The V_In–Hᵢ center in InGaZnO₄ (space group P2/m) (Ga and Zn ordered in rows, charge -2, on the In site with 6 O at 2.15 to 2.21 Å, atom: O with 1 H at 0.98 Å, 1 Zn at 2.03 Å and 2 In at 2.23 Å, 1.0 Å from the defect) was studied in HSE06 ΔSCF on r2SCAN geometries (remark: such values missed their lab check), where its core-level O 1s binding-energy shift (relative to the same site in the perfect crystal) equals 1.24 eV and its core-level O 1s binding-energy shift (relative to the mean over O's sites in the perfect crystal) equals 1.00 eV.